Computed values

compound & symmetry & system & method & remark & result \\
\hline
Er2Sn2O7 & Fd-3m & N substituting for O (next to 4 Er), 1 in 28 & PBEsol & - & calculated widest gap near the Fermi level 0.318 eV; calculated gap between filled and empty levels 0.000 eV \\
Cs1 P2 S7 V1 & C2 & neutral S vacancy (Vac$_{\mathrm{S}}$) (site 4 of 4), 33-atom host supercell & PBEsol & - & calculated gap between filled and empty levels 0.000 eV \\
Al1 B1 In2 Sb4 & Pmm2 & substitutional Zn impurity at the In site (Zn$_{\mathrm{In}}$), 1 out of 8 & PBEsol & - & calculated gap between filled and empty levels 0.000 eV \\
C5 Ta4 Ti1 & R$\bar{3}$m & substitutional Si impurity at the C site (Si$_{\mathrm{C}}$) (site 2 of 3), 1 out of 20 & r²SCAN+SOC & doubtful: it includes the strain energy of another functional's geometry & substitution energy 4.1 eV \\
Cu3 Pd5 & Cmmm & substitutional Au impurity at the Cu site (Au$_{\mathrm{Cu}}$) (next to 2 Cu and 10 Pd), 1 out of 12 & r²SCAN+SOC & doubtful: it includes the strain energy of another functional's geometry & substitution energy 0.1 eV \\
Ag1 Sc1 Te2 & P2/m & neutral Te vacancy (V$_{\mathrm{Te}}$) (site 2 of 2), 32-atom cell, μ$_{i}$ = μ$_{i}$(pure element) & HSE06 & doubtful: it includes the strain energy of another functional's geometry & formation energy 2.0 eV \\
Mo4Rh5Zn & P4/mmm & (110) surface, 5.8 Å film & r2SCAN & - & density of states within about 0.2 eV of the Fermi level 0.968 states/eV per atom \\
Ni1 Pt1 Zn3 & C2/c & (110) surface, 8.2 Å thick & HSE12 & - & calculated band gap 0.0 eV \\
ordered InAs$_{0.5}$Sb$_{0.5}$ & I$\bar{4}$2d & - & GAM & - & volume 35 Å³/atom \\
Ru2 Ta3 W1 & P4/mmm & (101) surface, 12.0 Å thick & HSE06 & doubtful: it includes the strain energy of another functional's geometry & surface energy 3.3 J/m2 \\
Ni1 Ru1 Sc2 & P4/mmm & (110) surface, 6.7 Å thick & r2SCAN & - & density of states within about 0.2 eV of the Fermi level 0.861 states/eV per atom \\
Ag1 In3 & P$\bar{6}$m2 & (11$\bar{2}$0) surface, 8.1 Å thick & PBEsol & - & calculated band gap 0.0 eV \\
Pt1 Sr2 Zn1 & P2$_{1}$/m & (010) surface, 6.6 Å thick & BEEF-vdW & doubtful: it includes the strain energy of another functional's geometry & surface energy 0.6 J/m2 \\
As2 Au1 Cs3 K2 & R$\bar{3}$m & (11$\bar{2}$0) surface, 6.0 Å thick & HSE06 & doubtful: the result may have an error that comes from the set-up or the analysis & calculated band gap 0.2 eV \\
ZnIn2S4 & - & Cd substituting for In (4-fold site) in a sheet, 1 in 8 & r²SCAN+rVV10 & doubtful: the moment doesn't fit the electron count, so bands are partly filled on this k-mesh & calculated widest gap near the Fermi level 1.230 eV; calculated gap between filled and empty levels 0.000 eV \\
SrWO4 & C2/c & Ni substituting for W, 1 in 4 & HSE06 & doubtful: it includes the strain energy of another functional's geometry & substitution energy 11.4 eV \\
TiAs2-type HfSb$_{2}$ & - & (010) surface, 11.2 Å thick & PBEsol & doubtful & density of states within about 0.2 eV of the Fermi level 0.483 states/eV per atom \\
Hf1 O6 Sc1 Ta1 & P4$_{2}$nm & (100) surface, 4.8 Å thick & LDA & - & electron affinity 4.1 eV \\
Mn1 Rh3 Sc2 & P$\bar{3}$m1 & (11$\bar{2}$0) surface, 8.8 Å thick & HSE06 & - & calculated band gap 0.0 eV \\
ordered Mg$_{0.25}$Zn$_{0.75}$Se$_{0.75}$Te$_{0.25}$ & R3m & - & LDA & - & hole mass (harmonic mean over directions) 0.227 m_e \\
TaNb2 & I4/mmm & (001) surface, 19.7 Å film & PBEsol & - & density of states within about 0.2 eV of the Fermi level 1.265 states/eV per atom \\
BaV3O8 & P21/m & Ru substituting for V (site 2 of 3), 1 in 12 & PBEsol & - & substitution energy 5.9 eV \\
In6 Pd5 & C2/m & neutral In vacancy (V$_{\mathrm{In}}$) (13-fold site), 33-atom supercell, Pd-rich conditions & SG4 & doubtful: it includes the strain energy of another functional's geometry & formation energy 0.8 eV \\
Al1 C2 Hf1 Nb2 & P6$_{3}$/mmc & neutral interstitial O (O$_{\mathrm{i}}$), 48-atom host supercell & PBEsol & - & density of states within about 0.4 eV of the Fermi level 0.308 states/eV per atom \\